Calculations on the H interstitial next to Sr substituting for Hf (H(i)–Sr(Hf)) in HfZrO4 (Pc) (ordered alloy phase) with PBE0 yield an E(−1/−3) - E_VBM of 4.44 eV. Calculations on the (111) surface of Heusler Fe2TiSn (Fm-3m) (ending in half a plane of Sn over Fe) with r²SCAN yield a surface energy γ of 1.94 J/m2. With r2SCAN with HSE06 band edges, we obtain for F substituting for O (FO) in GaAlO3 (Pna2_1) (4a position with (x, y, z) = (0.15, 0.83, 0.82)) an E(+1/0) - E_VBM of 5.26 eV and an E_CBM - E(+1/0) of 0.02 eV. Calculations on a Rh-on-Na antisite defect (RhNa) in O3-NaRhO2 (defect formation energy minimized over growth conditions) with r2SCAN with HSE06 band edges (remark: further charges may be stable) yield an energy of formation for net charge 0 with the electron chemical potential at the VBM of 2.35 eV. With r2SCAN+rVV10 with HSE06 band edges, we obtain for Ta substituting for Bi (TaBi) in BiSbTe3 (P2/m) (remark: further charges may be stable) a ZPL energy for hole capture by the +1 charge state of 0.37 eV, a Franck–Condon relaxation energy on hole trapping by the +1 charge state of 0.11 eV, an emission peak energy for radiative hole capture in charge state +1 of 0.26 eV and a FWHM at room temperature of the luminescence from hole capture by a centre of charge +1 of 0.18 eV. Calculations on interstitial O in α-Sr3(PO4)2 (R-3m) with HSE yield an E(+2/+1) - E_VBM of 0.42 eV, an E_CBM - E(+2/+1) of 7.02 eV, an E(+1/0) - E_VBM of 1.20 eV, an E_CBM - E(+1/0) of 6.24 eV, an E(0/−2) - E_VBM of 3.42 eV and an E_CBM - E(0/−2) of 4.01 eV. With r2SCAN with HSE06 band edges, we obtain for F substituting for S (FS) in Cu2InAlS4 (I-42m) (defect formation energy minimized over growth conditions) an energy of defect formation with the Fermi level at the gap centre of 1.67 eV. Calculations on Ca on Na's site in NaBH4 (P42/nmc) with r2SCAN with HSE06 band edges yield a number of unpaired electrons per defect of charge +1 of 0.00 and a number of unpaired electrons per defect of charge 0 of 1. Calculations on Sr4AgF10(01-15) surface (R-3m) (top layer 5 F, then Sr4Ag, from the bulk band edges) with HSE yield an E_vac − E_CBM of 5.55 eV. Calculations on Ni substituting for Zn (NiZn) in Zn3TeS2 (Cc) (4a position with (x, y, z) = (0.04, 0.4, 0.03)) with HSE yield an E(0/−1) - E_VBM of 1.65 eV and an E_CBM - E(0/−1) of 0.93 eV. With r²SCAN, we obtain for Sc2Mg2CuAu2Zn(001) surface (P-4m2) (top layer ScMg, then CuAu) a work function of 3.31 eV. Calculations on N substituting for O (NO) in fergusonite LuTaO4 (C2/c) (8f site at (0.25, 0.47, 0.22), most favorable growth conditions for the defect) with r2SCAN with HSE06 band edges yield an energy of defect formation with the Fermi level at the gap centre of 1.41 eV. With r²SCAN, we obtain for the (101) surface of Sc2SbSe (Pmmn) (ending in SbSe over 2 Sc) an outward relaxation of surface Sb atoms relative to the slab center of 0.07 angstrom and an outward relaxation of surface Se atoms relative to the slab center of -0.16 angstrom. Calculations on the (001) surface of CuMg2V2O8 (P21/c) (ending in O (out of VO) over O, V (out of VO) and Mg, from the bulk band edges) with r²SCAN yield an E_vac − E_CBM of 6.60 eV. With HSE, we obtain for La on Al's site next to Y on Al's site in α-Al2O3 (R-3c) a binding energy ((La(Al)–Y(Al))⁺² from La(Al)⁺¹ + Y(Al)⁺¹, energy cost of separating the pair) of 0.37 eV, a binding energy ((La(Al)–Y(Al))⁺¹ from La(Al)⁺¹ + Y(Al)⁰, energy cost of separating the pair) of 0.33 eV, a binding energy ((La(Al)–Y(Al))⁰ from La(Al)⁰ + Y(Al)⁰, energy cost of separating the pair) of 0.16 eV and a binding energy ((La(Al)–Y(Al))⁻¹ from La(Al)⁰ + Y(Al)⁰ + e⁻, energy cost of separating the pair) of 0.34 eV. Calculations on the (0001) surface of DyNiP (P63/mmc) (ending in half a plane of Dy over P) with r²SCAN yield a surface energy γ of 1.98 J/m2. With r2SCAN with HSE06 band edges, we obtain for Sc on Hf's site in Li2HfF6 (P-31m) (remark: further charges may be stable) a zero-phonon line energy E_ZPL for capture of an electron by the defect with charge 0 of 6.58 eV, a relaxation energy for electron capture in charge state 0 of 2.20 eV, an avg. phonon energy (e⁻ capture at q = 0) of 47 meV, a Huang–Rhys factor (lower bound) for electron capture in the 0 charge state of 46.4, a classical activation energy for non-radiative electron capture by a centre of charge 0 of 2.18 eV and a photoluminescence peak energy for radiative recombination of a conduction-band electron with the defect in charge state 0 of 4.38 eV. With HSE, we obtain for a Ca-site vacancy next to Y substituting for Ca (VCa–YCa) in CaF2 (Fm-3m) (remark: the host may rearrange around Y_Ca–v_Ca(-3); at or just beyond a band edge in HSE06) an E(−1/−3) - E_VBM of 9.54 eV and an E_CBM - E(−1/−3) of -0.09 eV. Calculations on Li substituting for Cd (LiCd) in MgCdSi2As4 (I-4) (defect formation energy minimized over growth conditions) with r2SCAN with HSE06 band edges yield an energy of formation for net charge 0 with the electron chemical potential at the VBM of 1.06 eV and an energy of formation for net charge -1 with the electron chemical potential at the VBM of 1.09 eV. Calculations on AgAuBr2Cl2 (C2/c) with HSE yield a calculated bandgap in the monolayer limit of 1.89 eV. With r²SCAN, we obtain for Al2Ge2O7 (C2/c) a calculated bandgap of 4.43 eV. Calculations on Hg on Ag's site in AgHg2AlTe4 (I-42m) with r2SCAN+rVV10 with HSE06 band edges yield an E(+1/0) - E_VBM of 0.96 eV and an E_CBM - E(+1/0) of 0.00 eV. Calculations on Ti substituting for Mo next to Cl substituting for S (TiMo–ClS) in molybdenite (MoS2) (P6_3/mmc) with r²SCAN yield an E(0/−1) - E_VBM of 0.04 eV. Calculations on an O-on-N antisite defect (ON) in Ti3O3N2 (Cmcm) with HSE (remark: further charges may be stable) yield an E(+1/0) - E_VBM of 2.72 eV and an E_CBM - E(+1/0) of 0.01 eV. With r2SCAN with HSE06 band edges, we obtain for F on O's site in BiNbO4 (P-1) (site 2i at 0.46 0.17 0.86) (remark: further charges may be stable) a FWHM at room temperature of the luminescence from hole capture by a centre of charge 0 of 0.57 eV. With r2SCAN+rVV10 with HSE06 band edges, we obtain for N substituting for Te (NTe) in CsLiHgTe2 (I-4m2) a ZPL energy for hole capture by the -1 charge state of 0.96 eV, a Franck–Condon relaxation energy on hole trapping by the -1 charge state of 0.57 eV, an average vibrational quantum for hole capture by a center of charge -1 of 17 meV, a lower-bound Huang-Rhys factor for capture of a hole by the defect with charge -1 of 34.0 and a classical hole capture barrier from the configuration coordinate diagram (initial charge -1) of 0.07 eV. Calculations on a Sb-on-S antisite defect (SbS) in SbPS4 (P-1) (2i, frac. coords. 0.2 0.87 0.75, growth conditions minimizing the defect's E_form) with r2SCAN+rVV10 with HSE06 band edges yield an energy of defect formation with the Fermi level at the gap centre of 1.23 eV. With r2SCAN+U, we obtain for VWO4(110) surface (I4_1md) (top layer 2 O, then VW) a half the trace of the surface stress tensor (tensile positive) of 2.4 N/m. Calculations on Tm substituting for Ca (TmCa) in Ca2BiGaO6 (P2_1/c) with r2SCAN with HSE06 band edges (remark: further charges may be stable; 4f levels left out) yield an E_CBM - E(+1/0) of 0.02 eV. With r²SCAN, we obtain for a dilute Sn solute in ErCu4Al8 (I4/mmm) (remark: it replaces Al) an enthalpy of dissolution per solute atom at saturation of 1.23 eV and a volume change ΔV of 8.8 Å³ per solute atom. With DD-RSH-CAM, we obtain for Ni substituting for Cu (NiCu) in Cu2InAlSe4 (I-4) (2a position with (x, y, z) = (0, 0, 0)) (remark: further charges may be stable) an E(+1/0) - E_VBM of 1.80 eV and an E_CBM - E(+1/0) of 0.23 eV. Calculations on Sr on Si's site in 4H-SiC (P63mc) (site 2a at 0 0 0) with DD-RSH-CAM yield a free-to-bound emission linewidth at room temperature (electron capture in charge state 0) of 0.41 eV.